First-principles data

RaPb2S3 in Immm | r2SCAN+rVV10 | effective mass of electrons: 0.31 m0
Ag2As3 in C2/m | DFT-r2SCAN | effective mass of electrons: 0.27 m0
Na2Pb3PaSe6 in C2/m | r2SCAN+rVV10 | effective mass of electrons: 2.50 m0
LiMn2SbO6 in R3 | r2SCAN+U | effective mass of electrons: 2.20 m0
FrPaB2O6 in Pmn2_1 | DFT-r2SCAN | effective mass of electrons: 37.00 m0
TlMnMoF6 in P-31c | r2SCAN+U | effective mass of electrons: 0.99 m0
Rb2NaBi in P6_3/mmc | r2SCAN+rVV10 | effective mass of electrons: 0.11 m0
K2Li3GaO4 in P2_1/c | DFT-r2SCAN | effective mass of electrons: 0.50 m0
Ga2Si2O7 in P2_1/c | DFT-r2SCAN | effective mass of electrons: 0.41 m0
CdGa2Cl4 in Pbam | r2SCAN+rVV10 | effective mass of electrons: 0.67 m0
cubic double perovskite Sr2GaSbO6 | DFT-r2SCAN | effective mass of electrons: 0.24 m0
(H3O)Fe(AsF6)2F in Pnma | r2SCAN+U+rVV10 | effective mass of electrons: 0.84 m0